| compound | case | theory | remark | shortest bond from adsorbate B to surface Ti [Å] |
|---|---|---|---|---|
| BF3 on clean Ti(0001) | coverage 0.84 per nm², intact | rev-vdW-DF2 | the program warned about an electronic state; at best metastable, as a reacted form is lower in r2SCAN+rVV10 | 2.40 |